Simulation summary

## the reaction CHCCHCHCCH* → CHCCHCHC* + CH* on W(110)
harmonic transition-state theory on RPBE//rev-vdW-DF2 results
log10 of the forward rate constant in s⁻¹ (200 °C): 1.5
log10 of the forward rate constant in s⁻¹ (300 °C): 3.6
log10 of the forward rate constant in s⁻¹ (400 °C): 5.0
log10 of the backward rate constant in s⁻¹ (300 °C, per site at unit coverages): 2.8
log10 of the reaction probability per collision from the gas (300 °C): 0.0

## the reaction MoO2Cl2* + SiI3* → MoO2Cl* + SiClI3* on Si-terminated tetragonal MoSi2(112)
harmonic transition-state theory on r²SCAN+rVV10//rev-vdW-DF2 results
remark: the same calculation in rev-vdW-DF2 missed its lab check on barriers; close to its periodic image, so may depend on the cell's size; only an estimate, as no saddle converged
log10 of the forward rate constant in s⁻¹ (200 °C, per site at unit coverages): -0.1
log10 of the forward rate constant in s⁻¹ (300 °C, per site at unit coverages): 2.1
log10 of the forward rate constant in s⁻¹ (400 °C, per site at unit coverages): 3.6